Calculated properties

- uncovered (0001) face of cobalt, surface Co atom (bonded to 9 Co, and to C of the adsorbate; level with the adsorbate-free surface's top heavy atom; one of 5 alike) beside reacted Pt(MeCp)Me3 (split into C7H10Pt (on Co) and 2 × CH3 (on Co)), coverage 1.19 per nm²: RPBE ΔSCF on r²SCAN+rVV10 geometries (remark: its lab check passed, but had no case like this; its calibration, in a metal, may not carry over; other products may be lower; about the mean of a spin-split line) core-level Co 2p3/2 binding energy (from the Fermi level, calibrated to one measured line) 778.16 eV
- hydroxylated monoclinic HfO2(001), with 7.6 bridging OH per nm², N atom (in C9H24HfN3; bonded to 2 C and Hf, and to Hf of the surface) of the adsorbed product of the step O-H* + Hf(NEtMe)4 → O-Hf(NEtMe)3* + HNEtMe, coverage 0.95 per nm²: r²SCAN ΔSCF on r²SCAN+rVV10 geometries (remark: not checked against measurements; the product may have lower forms) core-level N 1s binding-energy shift (relative to N bonded to 2 C and Hf in gaseous Hf(NEtMe)4) -0.03 eV, initial-state part of the N 1s shift (relative to N bonded to 2 C and Hf in gaseous Hf(NEtMe)4) 0.94 eV, final-state (screening) part of the N 1s shift (relative to N bonded to 2 C and Hf in gaseous Hf(NEtMe)4) -0.97 eV
- clean (110) facet of Mo, bis(diethylamino)silane adsorbed on a full inhibitor layer of aniline (bound by aniline → C6H6N* + ½ H2; 2.6 per nm²), less one molecule per cell,, 1.54 nm² cell: optB88-vdW//r²SCAN+rVV10 (remark: not checked against measurements) molecular adsorption energy (negative if bound) -2.61 eV
- lithium- and indium-codoped wurtzite ZnO, with 4.17% and 4.17% of cation sites occupied, respectively, stress-free, one quasi-random Zn44Li2In2O48 cell: r²SCAN+rVV10 effective coordination number of O 4.0, mean bond length of O 1.971 Å
- bare amorphous InGaZnO4, surface Ga atom (bonded to 3 O, and to Cl of the adsorbate; 1.9 Å below the adsorbate-free surface's top heavy atom) beside reacted SiH2Cl2 (split into ClH2Si (on O and Zn) and Cl (on Ga)), coverage 0.86 per nm²: PBEsol ΔSCF on r²SCAN+rVV10 geometries (remark: its lab check passed, but had no case like this; one small patch, and a learned potential made the glass; other products may be lower) core-level Ga 2p3/2 binding-energy shift (relative to the substrate's own line) 0.33 eV
- cleavage of hydrogen from surface-bound TiH(CH3)Cl2, with Ti(CH3)Cl2 and H both staying adsorbed, on Al3Ti(110) terminated by aluminum: optB88-vdW//rev-vdW-DF2 (remark: the same calculation in rev-vdW-DF2 missed its lab check) activation barrier from the adsorbed reactant 0.84 eV
- L12 Rh3Ta, r2SCAN structure: r²SCAN with spin–orbit coupling + Boltzmann transport with a constant mean free path (remark: the same calculation in r2SCAN missed its lab check) apparent carrier density from the size of the mean Hall coefficient at 295 K 6.19 ×10²² cm⁻³, Hall mobility at 295 K per nm of mean free path 0.996 cm²/(V s)
- SiMe3F adsorbed on bare Si(100), with buckled dimers (p(2×2)), coverage 0.85 per nm², reacted: split into SiC3H9 (on Si) and F (on Si), 1 Si-F bond opened: RPBE-D3//r²SCAN+rVV10 (remark: the same calculation in r2SCAN+rVV10 missed its lab check; other products may be lower) reactive adsorption energy from the gas (negative if exothermic) -1.81 eV